With r2SCAN+rVV10 with HSE06 band edges, we obtain for Eu_Bi in InBiBa₂S₅ [No. 36] an emission linewidth at 300 K for hole capture by the -1 charge state of 0.31 eV.

With r2SCAN+rVV10, we obtain for a Sn₂Mg₂AsP₃(100) slab [No. 5] (a half-occupied layer of P termination above MgSn, from the bulk band edges) an ionization energy of 5.59 eV.

Calculations on the (11-1) surface of Be2Sn2As3P [C2] (ending in As over Sn, from the bulk band edges) with hybrid DFT (HSE06) yield an electron affinity of 4.00 eV.

Calculations on a V_In-Hf_In pair in ZnGaInO₄ [No. 10] (alloy in an ordered configuration) with hybrid DFT (HSE06) (remark: Hf_In–v_In can rearrange into a lower defect) yield an Eb for Fermi level in the middle of the gap (positive means attraction) of 1.38 eV and an Eb for Fermi level at the conduction band minimum (positive means attraction) of 1.38 eV.

With r2SCAN with HSE06 band edges, we obtain for V_O in monoclinic Y₂O₃ [No. 12] (site multiplicity 4, Wyckoff letter i, coordinates 0.03, 0, 0.66) (remark: further charges may be stable) an emission linewidth at 300 K for hole capture by the +1 charge state of 0.69 eV.

With r2SCAN+U, we obtain for Sr6YMn(BO3)6 [P-1] a theoretical electronic band gap of 1.48 eV.

With DFT (r2SCAN), we obtain for an Ir₃Y₅(100) slab [No. 130] (Y termination above Ir) a scalar surface stress ½ Tr f (positive if tensile) of 0.0 N/m.

With r2SCAN+rVV10, we obtain for HgNpCl5 [P-1] a magnitude of the Np spin magnetic moment with spin-orbit coupling of 2.69 μ_B and a net spin moment with SOC of 2.87 μB per formula unit.

With DFT (r2SCAN), we obtain for the (010) surface of Li3NbO4 [P2/c] (ending in Li over LiO2) an outward shift δz of outer Li atoms with respect to mid-slab of -0.49 Å.

With r2SCAN+U+rVV10, we obtain for FeIBr5 [C2/c] a theoretical electronic band gap of 0.00 eV.

With r2SCAN with HSE06 band edges, we obtain for Caᵢ in CuCaP [No. 194] (growth conditions most conducive to defect formation) (remark: further charges may be stable) a formation energy at the VBM for charge state +2 of 4.80 eV, a formation energy at the VBM for charge state +1 of 5.07 eV and a formation energy at the VBM for charge state 0 of 5.45 eV.

With r2SCAN with HSE06 band edges, we obtain for Cl_S in perovskite ZrCaS₃ [No. 62] (Wyckoff 4c, x = 0.46, y = 0.25, z = 0.63, in the chemical potential limit that most favors the defect) a formation energy at the VBM for charge state +1 of -1.31 eV and a formation energy at the VBM for charge state 0 of 0.72 eV.

Calculations on a random alloy of InₓGa₁₋ₓAs (x = 0.889) [No. 216] with r2SCAN+rVV10 yield an average In–As nearest-neighbor distance of 2.63 Å and an average Ga–As nearest-neighbor distance of 2.48 Å.

Calculations on SnCdAg₂Te₄ [No. 121] with r2SCAN+rVV10 yield a formation energy from the elements of -0.22 eV atom⁻¹.

With DFT (r2SCAN), we obtain for a neutral Ni vacancy in Ni3Ge2 [Pmma] (site 2e at 0.25 0 0.33, Ni-rich) an unrelaxed formation energy E_f of 0.84 eV and a ΔM_net of 0.0 μ_B.

With r2SCAN+rVV10 with HSE06 band edges, we obtain for F_Te in 2H-MoTe₂ a (+1/0) charge transition level above the VBM of 0.76 eV and a (+1/0) charge transition level below the CBM of 0.43 eV.